Relaxed structures from a DFT study of Cl substituting for Al at the coincidence interface of NiAl(110) with two sheets of graphene

They can include metastable forms and reference structures, such as a clean host or a free molecule. Learned potentials proposed many of the starting structures, and made any amorphous part.

A periodic cell (Al53C80ClNi54), relaxed in r2SCAN+rVV10 with the first 58 atoms held:
188
Lattice="8.5725 0 0 0 12.1234 0 -4.1205 0 20.717" pbc="T T T"
C -2.242 1.199 15.523
C -0.816 1.199 15.523
C 2.044 1.199 15.521
C 3.47 1.199 15.521
C -2.959 2.412 15.52
C -0.099 2.412 15.523
C 1.327 2.412 15.523
C 4.187 2.412 15.52
C -2.242 3.624 15.518
C -0.817 3.624 15.521
C 2.045 3.624 15.52
C 3.47 3.624 15.517
C -2.959 4.836 15.518
C -0.098 4.836 15.52
C 1.327 4.836 15.518
C 4.188 4.836 15.517
C -2.242 6.049 15.521
C -0.816 6.049 15.519
C 2.044 6.049 15.517
C 3.47 6.049 15.518
C -2.959 7.262 15.518
C -0.098 7.261 15.52
C 1.327 7.261 15.518
C 4.188 7.262 15.517
C -2.242 8.473 15.518
C -0.817 8.473 15.521
C 2.045 8.473 15.52
C 3.47 8.473 15.517
C -2.959 9.685 15.52
C -0.099 9.686 15.523
C 1.327 9.686 15.523
C 4.187 9.686 15.52
C -2.242 10.898 15.523
C -0.816 10.898 15.523
C 2.044 10.899 15.521
C 3.47 10.899 15.521
C -2.96 12.11 15.522
C -0.098 12.11 15.523
C 1.327 12.11 15.521
C 4.188 12.11 15.52
Al -2.02 2.006 19.077
Al 0.838 2.009 19.075
Al 3.696 2.007 19.075
Al -2.019 6.049 19.073
Al 0.839 6.049 19.079
Al 3.695 6.049 19.073
Al -2.02 10.091 19.077
Al 0.838 10.088 19.075
Al 3.696 10.09 19.075
Ni -3.449 4.03 19.255
Ni -0.593 4.028 19.253
Ni 2.267 4.027 19.254
Ni -3.449 8.068 19.255
Ni -0.593 8.07 19.253
Ni 2.267 8.07 19.254
Ni -3.45 12.11 19.255
Ni -0.588 12.11 19.254
Ni 2.263 12.11 19.255
Al 2.101 4.029 0.444
Al 4.959 4.029 0.443
Al 7.816 4.03 0.443
Al 2.102 8.072 0.447
Al 4.958 8.071 0.447
Al 7.816 8.073 0.448
Al 2.101 12.11 0.446
Al 4.959 12.11 0.448
Al 7.816 12.111 0.444
Ni 0.673 2.01 0.465
Ni 3.531 2.007 0.468
Ni 6.387 2.01 0.465
Ni 3.529 6.049 0.462
Ni 0.673 6.051 0.465
Ni 6.389 6.051 0.465
Ni 0.672 10.092 0.47
Ni 3.53 10.09 0.469
Ni 6.388 10.092 0.469
Al 2.099 2.006 2.471
Al 4.963 2.006 2.472
Al 7.817 2.008 2.47
Ni 0.671 4.028 2.453
Ni 3.531 4.025 2.45
Ni 6.391 4.027 2.453
Al 2.105 6.048 2.467
Al 4.957 6.048 2.466
Al 7.817 6.049 2.469
Ni 0.675 8.069 2.461
Ni 3.531 8.068 2.461
Ni 6.387 8.069 2.461
Al 2.102 10.09 2.475
Al 4.96 10.09 2.475
Al 7.817 10.089 2.476
Ni 0.669 12.117 2.456
Ni 3.53 12.111 2.457
Ni 6.393 12.117 2.456
Ni 0.663 1.99 4.499
Ni 3.53 2.004 4.483
Ni 6.401 1.99 4.5
Al -0.755 4.015 4.487
Al 2.094 4.02 4.473
Al 4.97 4.019 4.473
Ni 0.679 6.038 4.479
Ni 3.533 6.04 4.494
Ni 6.383 6.039 4.479
Al -0.755 8.061 4.486
Al 2.104 8.063 4.488
Al 4.961 8.063 4.488
Ni 0.672 10.074 4.499
Ni 3.532 10.088 4.499
Ni 6.391 10.076 4.498
Al -0.754 12.101 4.49
Al 2.102 12.102 4.478
Al 4.96 12.102 4.478
Ni 3.533 4.035 6.447
Al 2.113 2.002 6.486
Al 4.949 2.001 6.486
Ni 0.692 4.021 6.478
Ni 6.372 4.019 6.48
Al -0.756 6.02 6.464
Al 2.105 6.052 6.504
Al 4.965 6.051 6.508
Ni 0.665 8.051 6.508
Ni 3.535 8.072 6.493
Ni 6.399 8.051 6.51
Al -0.754 10.097 6.51
Al 2.101 10.083 6.508
Al 4.963 10.083 6.508
Ni 0.683 12.102 6.481
Ni 3.531 12.104 6.489
Ni 6.382 12.103 6.48
Al -0.753 2.034 6.563
Ni 0.788 1.985 8.406
Ni 3.531 2.017 8.427
Ni 6.277 1.987 8.402
Ni 0.654 6.114 8.405
Ni 3.535 6.059 8.415
Ni 6.418 6.105 8.419
Ni 0.693 10.129 8.428
Ni 3.533 10.099 8.423
Ni 6.373 10.125 8.427
Al 2.127 4.046 8.544
Al 4.937 4.044 8.549
Al -0.756 0.015 8.575
Al 2.109 8.087 8.598
Al 4.96 8.085 8.605
Al -0.753 8.183 8.579
Al 2.118 12.117 8.618
Al 4.949 12.117 8.614
Cl -0.728 4.9 9.617
C -1.564 0.013 12.17
C 1.297 0.013 12.165
C 2.722 0.013 12.163
C 5.583 0.013 12.17
C -0.846 1.226 12.208
C 0.578 1.226 12.202
C 3.44 1.226 12.191
C 4.864 1.226 12.197
C 1.296 2.438 12.248
C 2.721 2.438 12.231
C 2.721 7.285 12.242
C -0.846 8.497 12.224
C 0.579 8.498 12.221
C 3.44 8.497 12.2
C 4.865 8.497 12.203
C -1.565 9.71 12.178
C 1.297 9.71 12.175
C 2.721 9.71 12.172
C 5.584 9.71 12.175
C -0.846 10.922 12.161
C 0.578 10.922 12.158
C 3.44 10.922 12.157
C 4.865 10.922 12.16
C -1.565 2.438 12.274
C 5.583 2.437 12.253
C 0.577 3.648 12.323
C 3.44 3.649 12.267
C 4.865 3.649 12.284
C 1.296 4.862 12.326
C 2.72 4.861 12.287
C 5.584 4.861 12.336
C 0.577 6.075 12.34
C 3.441 6.073 12.272
C 4.864 6.073 12.293
C -1.564 7.284 12.29
C 1.296 7.285 12.266
C 5.583 7.285 12.263
C -0.848 3.648 12.36
C -1.567 4.861 12.398
C -0.847 6.075 12.376

A periodic cell (Al53C80ClNi54), relaxed in r2SCAN+rVV10 with the first 58 atoms held:
188
Lattice="8.5725 0 0 0 12.1234 0 -4.1205 0 20.717" pbc="T T T"
C -2.242 1.199 15.523
C -0.816 1.199 15.523
C 2.044 1.199 15.521
C 3.47 1.199 15.521
C -2.959 2.412 15.52
C -0.099 2.412 15.523
C 1.327 2.412 15.523
C 4.187 2.412 15.52
C -2.242 3.624 15.518
C -0.817 3.624 15.521
C 2.045 3.624 15.52
C 3.47 3.624 15.517
C -2.959 4.836 15.518
C -0.098 4.836 15.52
C 1.327 4.836 15.518
C 4.188 4.836 15.517
C -2.242 6.049 15.521
C -0.816 6.049 15.519
C 2.044 6.049 15.517
C 3.47 6.049 15.518
C -2.959 7.262 15.518
C -0.098 7.261 15.52
C 1.327 7.261 15.518
C 4.188 7.262 15.517
C -2.242 8.473 15.518
C -0.817 8.473 15.521
C 2.045 8.473 15.52
C 3.47 8.473 15.517
C -2.959 9.685 15.52
C -0.099 9.686 15.523
C 1.327 9.686 15.523
C 4.187 9.686 15.52
C -2.242 10.898 15.523
C -0.816 10.898 15.523
C 2.044 10.899 15.521
C 3.47 10.899 15.521
C -2.96 12.11 15.522
C -0.098 12.11 15.523
C 1.327 12.11 15.521
C 4.188 12.11 15.52
Al -2.02 2.006 19.077
Al 0.838 2.009 19.075
Al 3.696 2.007 19.075
Al -2.019 6.049 19.073
Al 0.839 6.049 19.079
Al 3.695 6.049 19.073
Al -2.02 10.091 19.077
Al 0.838 10.088 19.075
Al 3.696 10.09 19.075
Ni -3.449 4.03 19.255
Ni -0.593 4.028 19.253
Ni 2.267 4.027 19.254
Ni -3.449 8.068 19.255
Ni -0.593 8.07 19.253
Ni 2.267 8.07 19.254
Ni -3.45 12.11 19.255
Ni -0.588 12.11 19.254
Ni 2.263 12.11 19.255
Al 2.101 4.028 0.449
Al 4.956 4.029 0.446
Al 7.816 4.029 0.447
Al 2.101 8.068 0.449
Al 4.956 8.067 0.446
Al 7.816 8.067 0.447
Al 2.1 12.11 0.444
Al 4.96 12.11 0.447
Al 7.813 12.11 0.445
Ni 0.671 2.008 0.466
Ni 3.529 2.007 0.467
Ni 6.386 2.01 0.471
Ni 0.674 6.048 0.469
Ni 3.527 6.048 0.47
Ni 6.386 6.048 0.47
Ni 0.671 10.089 0.466
Ni 3.53 10.09 0.467
Ni 6.386 10.087 0.471
Al 2.1 2.007 2.473
Al 4.958 2.007 2.473
Al 7.815 2.007 2.474
Ni 0.67 4.027 2.462
Ni 3.532 4.026 2.463
Ni 6.385 4.025 2.459
Al 2.102 6.048 2.478
Al 4.955 6.048 2.476
Al 7.816 6.048 2.474
Ni 0.67 8.068 2.463
Ni 3.532 8.07 2.463
Ni 6.385 8.07 2.459
Al 2.1 10.088 2.472
Al 4.958 10.089 2.473
Al 7.815 10.088 2.474
Ni 0.669 12.109 2.45
Ni 3.527 12.109 2.45
Ni 6.39 12.109 2.462
Ni 0.667 2.013 4.491
Ni 3.535 2.003 4.492
Ni 6.388 2.009 4.499
Al -0.763 4.028 4.491
Al 2.103 4.029 4.483
Al 4.96 4.027 4.494
Ni 0.666 6.047 4.499
Ni 3.535 6.047 4.511
Ni 6.386 6.048 4.481
Al -0.763 8.067 4.491
Al 2.103 8.065 4.483
Al 4.96 8.068 4.494
Ni 0.667 10.081 4.491
Ni 3.535 10.091 4.492
Ni 6.388 10.086 4.499
Al -0.748 12.109 4.489
Al 2.084 12.109 4.477
Al 4.958 12.109 4.472
Ni 6.361 12.108 6.442
Al -0.744 1.981 6.518
Al 2.097 2.012 6.483
Al 4.95 2.006 6.519
Ni 0.668 4.036 6.483
Ni 3.525 4.031 6.501
Ni 6.39 4 6.514
Al -0.771 6.047 6.513
Al 2.1 6.047 6.518
Al 4.971 6.047 6.515
Ni 0.668 8.057 6.483
Ni 3.525 8.063 6.5
Ni 6.391 8.095 6.513
Al -0.743 10.113 6.517
Al 2.097 10.082 6.483
Al 4.949 10.087 6.519
Ni 0.679 12.109 6.514
Ni 3.52 12.109 6.453
Ni 3.478 2.018 8.416
Ni 6.395 2.009 8.432
Ni 0.734 2.056 8.397
Ni 0.668 6.046 8.425
Ni 3.546 6.047 8.432
Ni 6.377 6.047 8.435
Ni 0.734 10.038 8.397
Ni 3.476 10.074 8.416
Ni 6.396 10.084 8.431
Al 4.783 12.107 8.544
Al -0.753 4.043 8.599
Al 2.098 4.05 8.615
Al 4.959 4.011 8.611
Al 2.097 8.043 8.615
Al -0.753 8.05 8.598
Al 4.959 8.083 8.611
Al 2.055 12.108 8.599
Cl -1.717 12.107 9.529
C 1.316 2.42 12.237
C 2.741 2.419 12.23
C -0.827 3.632 12.209
C 0.598 3.632 12.204
C 3.459 3.632 12.197
C 4.884 3.632 12.201
C -1.545 4.845 12.176
C 1.316 4.845 12.171
C 2.741 4.845 12.169
C 5.603 4.845 12.175
C -0.826 6.057 12.166
C 0.597 6.057 12.162
C 3.46 6.057 12.16
C 4.884 6.057 12.164
C -1.545 7.27 12.176
C 1.316 7.27 12.172
C 2.741 7.27 12.169
C 5.603 7.27 12.175
C -0.827 8.483 12.209
C 0.598 8.483 12.204
C 3.459 8.483 12.197
C 4.884 8.483 12.202
C 1.316 9.695 12.238
C 2.741 9.695 12.231
C -0.827 1.208 12.336
C 0.597 1.208 12.289
C 3.46 1.208 12.27
C 4.884 1.207 12.303
C -1.545 2.419 12.269
C 5.603 2.419 12.26
C -1.545 9.696 12.27
C 5.603 9.695 12.261
C -0.827 10.907 12.337
C 0.597 10.906 12.289
C 3.46 10.907 12.271
C 4.884 10.907 12.304
C 1.316 12.119 12.287
C 2.74 12.119 12.277
C -1.545 12.119 12.39
C 5.602 12.119 12.362

A periodic cell (Al53C80ClNi54), relaxed in r2SCAN+rVV10 with the first 58 atoms held:
188
Lattice="8.5725 0 0 0 12.1234 0 -4.1205 0 20.717" pbc="T T T"
C -2.242 1.199 15.523
C -0.816 1.199 15.523
C 2.044 1.199 15.521
C 3.47 1.199 15.521
C -2.959 2.412 15.52
C -0.099 2.412 15.523
C 1.327 2.412 15.523
C 4.187 2.412 15.52
C -2.242 3.624 15.518
C -0.817 3.624 15.521
C 2.045 3.624 15.52
C 3.47 3.624 15.517
C -2.959 4.836 15.518
C -0.098 4.836 15.52
C 1.327 4.836 15.518
C 4.188 4.836 15.517
C -2.242 6.049 15.521
C -0.816 6.049 15.519
C 2.044 6.049 15.517
C 3.47 6.049 15.518
C -2.959 7.262 15.518
C -0.098 7.261 15.52
C 1.327 7.261 15.518
C 4.188 7.262 15.517
C -2.242 8.473 15.518
C -0.817 8.473 15.521
C 2.045 8.473 15.52
C 3.47 8.473 15.517
C -2.959 9.685 15.52
C -0.099 9.686 15.523
C 1.327 9.686 15.523
C 4.187 9.686 15.52
C -2.242 10.898 15.523
C -0.816 10.898 15.523
C 2.044 10.899 15.521
C 3.47 10.899 15.521
C -2.96 12.11 15.522
C -0.098 12.11 15.523
C 1.327 12.11 15.521
C 4.188 12.11 15.52
Al -2.02 2.006 19.077
Al 0.838 2.009 19.075
Al 3.696 2.007 19.075
Al -2.019 6.049 19.073
Al 0.839 6.049 19.079
Al 3.695 6.049 19.073
Al -2.02 10.091 19.077
Al 0.838 10.088 19.075
Al 3.696 10.09 19.075
Ni -3.449 4.03 19.255
Ni -0.593 4.028 19.253
Ni 2.267 4.027 19.254
Ni -3.449 8.068 19.255
Ni -0.593 8.07 19.253
Ni 2.267 8.07 19.254
Ni -3.45 12.11 19.255
Ni -0.588 12.11 19.254
Ni 2.263 12.11 19.255
Al 2.1 4.029 0.449
Al 4.957 4.03 0.446
Al 7.817 4.029 0.447
Al 2.1 8.068 0.449
Al 4.957 8.067 0.446
Al 7.817 8.068 0.447
Al 2.102 12.11 0.444
Al 4.96 12.11 0.446
Al 7.813 12.11 0.446
Ni 0.672 2.007 0.467
Ni 3.53 2.008 0.465
Ni 6.387 2.01 0.471
Ni 0.673 6.048 0.469
Ni 3.527 6.048 0.469
Ni 6.389 6.048 0.469
Ni 0.672 10.09 0.467
Ni 3.53 10.089 0.466
Ni 6.387 10.087 0.47
Ni 0.674 12.11 2.449
Al 2.101 2.008 2.472
Al 4.958 2.008 2.473
Al 7.815 2.007 2.473
Ni 0.67 4.026 2.462
Ni 3.532 4.028 2.462
Ni 6.388 4.026 2.458
Al 2.099 6.048 2.477
Al 4.958 6.048 2.473
Al 7.819 6.048 2.475
Ni 0.67 8.07 2.462
Ni 3.532 8.069 2.462
Ni 6.388 8.071 2.458
Al 2.101 10.089 2.472
Al 4.959 10.089 2.473
Al 7.815 10.089 2.472
Ni 3.532 12.11 2.451
Ni 6.384 12.11 2.462
Ni 0.666 2.004 4.491
Ni 3.533 2.014 4.49
Ni 6.386 2.01 4.498
Al -0.759 4.028 4.493
Al 2.098 4.03 4.483
Al 4.964 4.029 4.49
Ni 0.666 6.048 4.51
Ni 3.535 6.049 4.498
Ni 6.388 6.048 4.48
Al -0.759 8.069 4.493
Al 2.098 8.066 4.482
Al 4.964 8.068 4.49
Ni 0.666 10.092 4.491
Ni 3.534 10.083 4.49
Ni 6.386 10.086 4.498
Al -0.758 12.11 4.472
Al 2.116 12.11 4.476
Al 4.949 12.11 4.489
Ni 6.411 12.11 6.442
Al -0.748 2.008 6.518
Al 2.104 2.013 6.481
Al 4.944 1.982 6.516
Ni 0.676 4.032 6.499
Ni 3.533 4.038 6.482
Ni 6.383 4 6.512
Al -0.77 6.048 6.513
Al 2.101 6.048 6.516
Al 4.972 6.048 6.512
Ni 0.676 8.065 6.5
Ni 3.533 8.059 6.482
Ni 6.383 8.096 6.512
Al -0.749 10.089 6.518
Al 2.104 10.083 6.482
Al 4.945 10.114 6.516
Ni 0.68 12.11 6.451
Ni 3.522 12.11 6.513
Ni 0.725 2.021 8.416
Ni 6.377 2.009 8.43
Ni 3.467 2.056 8.395
Ni 0.654 6.048 8.431
Ni 3.533 6.048 8.422
Ni 6.397 6.048 8.433
Ni 3.468 10.039 8.395
Ni 0.724 10.076 8.415
Ni 6.378 10.087 8.43
Al -0.58 12.111 8.543
Al -0.758 4.012 8.609
Al 4.954 4.044 8.597
Al 2.104 4.052 8.613
Al 2.104 8.045 8.614
Al -0.758 8.084 8.609
Al 4.955 8.052 8.597
Al 2.146 12.11 8.597
Cl 5.916 12.109 9.524
C 1.334 2.431 12.225
C 2.758 2.431 12.23
C -0.81 3.643 12.196
C 0.615 3.643 12.191
C 3.477 3.644 12.196
C 4.902 3.643 12.2
C -1.528 4.857 12.167
C 1.334 4.856 12.162
C 2.758 4.856 12.163
C 5.62 4.857 12.169
C -0.809 6.069 12.157
C 0.615 6.069 12.153
C 3.477 6.069 12.155
C 4.901 6.069 12.158
C -1.528 7.282 12.168
C 1.334 7.282 12.163
C 2.758 7.282 12.164
C 5.62 7.282 12.169
C -0.81 8.495 12.197
C 0.615 8.495 12.192
C 3.477 8.495 12.198
C 4.902 8.495 12.202
C 1.334 9.707 12.227
C 2.758 9.707 12.231
C 1.334 0.007 12.275
C 2.758 0.007 12.28
C -0.809 1.219 12.303
C 0.615 1.22 12.267
C 3.478 1.22 12.281
C 4.901 1.22 12.327
C -1.528 2.431 12.255
C 5.62 2.431 12.262
C -1.528 9.707 12.256
C 5.62 9.708 12.264
C -0.809 10.919 12.304
C 0.615 10.919 12.268
C 3.478 10.918 12.283
C 4.901 10.919 12.328
C -1.527 0.008 12.362
C 5.619 0.008 12.384

A periodic cell (Al53C80ClNi54), relaxed in r2SCAN+rVV10 with the first 58 atoms held:
188
Lattice="8.5725 0 0 0 12.1234 0 -4.1205 0 20.717" pbc="T T T"
C -2.242 1.199 15.523
C -0.816 1.199 15.523
C 2.044 1.199 15.521
C 3.47 1.199 15.521
C -2.959 2.412 15.52
C -0.099 2.412 15.523
C 1.327 2.412 15.523
C 4.187 2.412 15.52
C -2.242 3.624 15.518
C -0.817 3.624 15.521
C 2.045 3.624 15.52
C 3.47 3.624 15.517
C -2.959 4.836 15.518
C -0.098 4.836 15.52
C 1.327 4.836 15.518
C 4.188 4.836 15.517
C -2.242 6.049 15.521
C -0.816 6.049 15.519
C 2.044 6.049 15.517
C 3.47 6.049 15.518
C -2.959 7.262 15.518
C -0.098 7.261 15.52
C 1.327 7.261 15.518
C 4.188 7.262 15.517
C -2.242 8.473 15.518
C -0.817 8.473 15.521
C 2.045 8.473 15.52
C 3.47 8.473 15.517
C -2.959 9.685 15.52
C -0.099 9.686 15.523
C 1.327 9.686 15.523
C 4.187 9.686 15.52
C -2.242 10.898 15.523
C -0.816 10.898 15.523
C 2.044 10.899 15.521
C 3.47 10.899 15.521
C -2.96 12.11 15.522
C -0.098 12.11 15.523
C 1.327 12.11 15.521
C 4.188 12.11 15.52
Al -2.02 2.006 19.077
Al 0.838 2.009 19.075
Al 3.696 2.007 19.075
Al -2.019 6.049 19.073
Al 0.839 6.049 19.079
Al 3.695 6.049 19.073
Al -2.02 10.091 19.077
Al 0.838 10.088 19.075
Al 3.696 10.09 19.075
Ni -3.449 4.03 19.255
Ni -0.593 4.028 19.253
Ni 2.267 4.027 19.254
Ni -3.449 8.068 19.255
Ni -0.593 8.07 19.253
Ni 2.267 8.07 19.254
Ni -3.45 12.11 19.255
Ni -0.588 12.11 19.254
Ni 2.263 12.11 19.255
Al 2.102 4.028 0.444
Al 4.956 4.028 0.445
Al 7.816 4.028 0.444
Al 2.1 8.071 0.446
Al 4.959 8.07 0.446
Al 7.815 8.07 0.449
Al 2.1 12.109 0.446
Al 4.959 12.109 0.448
Al 7.814 12.11 0.449
Ni 0.672 2.007 0.465
Ni 3.53 2.006 0.47
Ni 6.387 2.008 0.466
Ni 0.672 6.049 0.464
Ni 6.388 6.048 0.466
Ni 3.529 6.051 0.47
Ni 0.67 10.09 0.469
Ni 3.53 10.09 0.469
Ni 6.387 10.09 0.469
Ni 0.674 4.028 2.45
Ni 6.388 4.028 2.449
Al 2.101 2.007 2.472
Al 4.957 2.007 2.472
Al 7.816 2.007 2.472
Ni 3.526 4.029 2.461
Al 2.1 6.049 2.472
Al 4.958 6.048 2.471
Al 7.816 6.05 2.471
Ni 0.674 8.069 2.461
Ni 3.531 8.067 2.457
Ni 6.384 8.068 2.461
Al 2.1 10.09 2.472
Al 4.96 10.09 2.475
Al 7.814 10.09 2.477
Ni 0.674 12.111 2.461
Ni 3.53 12.112 2.458
Ni 6.384 12.111 2.462
Ni 0.676 2.001 4.489
Ni 3.528 2.005 4.497
Ni 6.38 2.01 4.49
Al -0.742 4.028 4.476
Al 2.091 4.028 4.488
Al 4.957 4.028 4.471
Ni 6.38 6.046 4.49
Ni 0.675 6.056 4.488
Ni 3.528 6.051 4.497
Al -0.76 8.072 4.481
Al 2.105 8.07 4.488
Al 4.956 8.069 4.492
Ni 0.677 10.09 4.496
Ni 3.529 10.089 4.48
Ni 6.38 10.09 4.508
Al -0.76 12.108 4.481
Al 2.106 12.109 4.489
Al 4.955 12.11 4.492
Ni 3.553 4.028 6.442
Ni 3.525 0.014 6.512
Al -0.754 2.002 6.481
Al 2.086 2.032 6.514
Al 4.965 2.007 6.516
Ni 0.664 4.027 6.512
Ni 6.393 4.028 6.452
Al 2.085 6.024 6.513
Al 4.965 6.049 6.516
Al -0.754 6.054 6.481
Ni 3.525 8.042 6.51
Ni 0.674 8.079 6.48
Ni 6.391 8.073 6.498
Al -0.757 10.09 6.514
Al 2.113 10.09 6.511
Al 4.944 10.089 6.513
Ni 0.674 12.101 6.481
Ni 6.391 12.106 6.498
Ni 0.611 1.956 8.394
Ni 3.52 2.004 8.427
Ni 6.436 1.996 8.413
Ni 0.611 6.096 8.394
Ni 3.517 6.05 8.426
Ni 6.438 6.063 8.412
Ni 0.673 10.091 8.42
Ni 3.537 10.09 8.434
Ni 6.371 10.087 8.428
Al 5.135 4.03 8.548
Al 4.958 0 8.605
Al -0.712 4.027 8.597
Al -0.754 8.091 8.615
Al 2.095 8.086 8.59
Al 4.956 8.054 8.607
Al -0.757 12.088 8.612
Al 2.096 12.093 8.597
Cl 3.052 4.028 9.516
C -1.51 9.693 12.147
C 5.639 9.693 12.149
C -0.79 1.208 12.204
C 0.635 1.208 12.21
C 3.496 1.208 12.239
C 4.921 1.207 12.229
C -1.509 2.419 12.24
C -0.79 6.055 12.228
C 0.634 6.056 12.243
C -1.509 7.267 12.191
C 1.353 7.268 12.208
C 2.777 7.268 12.217
C 5.639 7.267 12.199
C -0.791 8.48 12.161
C 0.634 8.481 12.166
C 3.495 8.48 12.172
C 4.92 8.48 12.167
C 1.353 9.693 12.15
C 2.777 9.693 12.15
C -0.79 10.906 12.152
C 0.634 10.905 12.151
C 3.496 10.905 12.155
C 4.92 10.905 12.155
C -1.509 12.119 12.172
C 1.353 12.118 12.177
C 2.778 12.119 12.182
C 5.639 12.118 12.178
C 1.354 2.42 12.27
C 2.778 2.419 12.309
C 5.639 2.419 12.264
C -0.79 3.632 12.257
C 0.635 3.632 12.279
C 4.92 3.631 12.319
C -1.509 4.844 12.256
C 1.354 4.845 12.305
C 5.639 4.844 12.281
C 3.495 6.055 12.285
C 4.92 6.056 12.258
C 3.497 3.631 12.371
C 2.777 4.845 12.356

A slab (Al53C80ClNi54), relaxed in r2SCAN+rVV10 with the first 58 atoms held:
188
Lattice="8.5725 0 0 0 12.1234 0 0 0 30.2" pbc="T T F"
C 2.044 1.199 9.864
C 3.47 1.199 9.864
C 6.331 1.199 9.865
C 7.757 1.199 9.866
C 1.327 2.412 9.865
C 4.187 2.412 9.863
C 5.614 2.412 9.862
C 8.474 2.412 9.865
C 2.045 3.624 9.863
C 3.47 3.624 9.86
C 6.331 3.624 9.861
C 7.756 3.624 9.864
C 1.327 4.836 9.861
C 4.188 4.836 9.86
C 5.614 4.836 9.861
C 8.475 4.836 9.862
C 2.044 6.049 9.86
C 3.47 6.049 9.861
C 6.331 6.049 9.863
C 7.757 6.049 9.862
C 1.327 7.261 9.861
C 4.188 7.262 9.86
C 5.614 7.262 9.861
C 8.475 7.261 9.862
C 2.045 8.473 9.863
C 3.47 8.473 9.86
C 6.331 8.473 9.861
C 7.756 8.473 9.864
C 1.327 9.686 9.865
C 4.187 9.686 9.863
C 5.614 9.685 9.862
C 8.474 9.686 9.865
C 2.044 10.899 9.864
C 3.47 10.899 9.864
C 6.331 10.898 9.865
C 7.757 10.898 9.866
C 1.327 12.11 9.864
C 4.188 12.11 9.863
C 5.613 12.11 9.865
C 8.475 12.11 9.866
Al 0.838 2.009 13.417
Al 3.696 2.007 13.418
Al 6.553 2.006 13.42
Al 0.839 6.049 13.422
Al 3.695 6.049 13.416
Al 6.554 6.049 13.416
Al 0.838 10.088 13.417
Al 3.696 10.09 13.418
Al 6.553 10.091 13.42
Ni 2.267 4.027 13.597
Ni 5.124 4.03 13.598
Ni 7.98 4.028 13.596
Ni 2.267 8.07 13.597
Ni 5.124 8.068 13.598
Ni 7.98 8.07 13.596
Ni 2.263 12.11 13.598
Ni 5.123 12.11 13.597
Ni 7.985 12.11 13.596
C 0.539 1.108 6.492
C 3.401 1.108 6.492
C 4.825 1.108 6.492
C 7.687 1.108 6.493
C 1.258 2.321 6.492
C 2.682 2.321 6.492
C 5.544 2.321 6.492
C 6.969 2.321 6.492
C 0.539 3.533 6.491
C 3.401 3.533 6.491
C 4.825 3.533 6.491
C 7.687 3.533 6.491
C 1.258 4.745 6.491
C 2.682 4.745 6.491
C 5.544 4.745 6.491
C 6.969 4.745 6.491
C 0.539 5.957 6.491
C 3.401 5.958 6.49
C 4.825 5.957 6.49
C 7.687 5.958 6.491
C 1.258 7.17 6.491
C 2.682 7.17 6.491
C 5.544 7.17 6.491
C 6.969 7.17 6.491
C 0.539 8.382 6.491
C 3.401 8.382 6.491
C 4.825 8.382 6.491
C 7.687 8.382 6.491
C 1.258 9.595 6.492
C 2.682 9.595 6.492
C 5.544 9.595 6.492
C 6.969 9.595 6.492
C 0.539 10.807 6.493
C 3.401 10.807 6.492
C 4.825 10.807 6.492
C 7.687 10.807 6.493
C 1.258 12.019 6.493
C 2.682 12.019 6.493
C 5.544 12.019 6.493
C 6.969 12.019 6.493
Ni 2.267 2.007 15.534
Ni 5.122 2.006 15.536
Ni 7.982 2.006 15.534
Al 0.838 4.027 15.505
Al 3.695 4.027 15.508
Al 6.551 4.026 15.507
Ni 2.267 6.05 15.524
Ni 5.125 6.049 15.526
Ni 7.98 6.046 15.527
Al 0.836 8.069 15.51
Al 3.696 8.071 15.513
Al 6.553 8.07 15.512
Ni 2.265 10.088 15.538
Ni 5.123 10.091 15.537
Ni 7.982 10.089 15.54
Al 0.838 12.109 15.517
Al 3.694 12.109 15.519
Al 6.553 12.109 15.516
Al 0.842 2.004 17.545
Al 3.691 2.004 17.548
Al 6.553 2.004 17.544
Ni 2.265 4.029 17.516
Ni 5.123 4.027 17.515
Ni 7.983 4.017 17.51
Al 0.835 6.048 17.533
Al 6.552 6.047 17.535
Al 3.697 6.051 17.53
Ni 2.261 8.069 17.523
Ni 5.129 8.073 17.526
Ni 7.981 8.064 17.529
Ni 2.261 12.108 17.541
Ni 5.125 12.11 17.541
Ni 7.984 12.112 17.539
Al 0.834 10.091 17.551
Al 3.694 10.092 17.554
Al 6.556 10.091 17.552
Al 0.838 4.032 19.542
Al 3.696 4.026 19.538
Al 6.552 4.031 19.537
Ni 2.265 6.053 19.543
Al 3.694 8.074 19.538
Ni 2.256 2.008 19.588
Ni 5.125 2 19.565
Ni 7.994 2.016 19.567
Ni 5.124 6.049 19.556
Ni 7.981 6.057 19.551
Al 0.831 8.074 19.564
Al 6.557 8.075 19.563
Ni 2.246 10.092 19.581
Ni 5.136 10.099 19.577
Ni 7.989 10.097 19.591
Al 0.838 12.114 19.589
Al 3.682 12.109 19.582
Al 6.567 12.112 19.575
Ni 2.268 4.026 21.539
Ni 7.982 4.047 21.529
Ni 2.275 8.067 21.55
Al 0.834 1.992 21.623
Al 3.704 2.002 21.567
Al 6.551 2.019 21.558
Ni 5.122 4.027 21.551
Al 3.689 6.043 21.555
Al 0.839 6.05 21.561
Al 6.554 6.052 21.564
Ni 5.103 8.064 21.555
Ni 7.986 8.098 21.61
Al 0.835 10.114 21.636
Al 3.687 10.089 21.551
Al 6.558 10.089 21.602
Ni 2.252 12.108 21.64
Ni 5.141 12.097 21.585
Ni 7.975 12.119 21.615
Ni 2.349 2.022 23.474
Ni 5.131 2 23.489
Ni 7.895 2.074 23.459
Ni 2.277 6.016 23.47
Ni 5.105 6.019 23.47
Ni 7.985 6.028 23.476
Ni 2.351 10.034 23.479
Ni 5.064 10.062 23.461
Ni 7.949 9.945 23.556
Al 6.551 0.006 23.702
Al 0.842 4.019 23.651
Al 3.696 4.011 23.683
Al 6.543 4.037 23.681
Al 0.873 8.007 23.663
Al 3.692 8.03 23.699
Al 6.513 8.001 23.656
Al 3.702 12.102 23.689
Cl 7.851 11.278 25.369
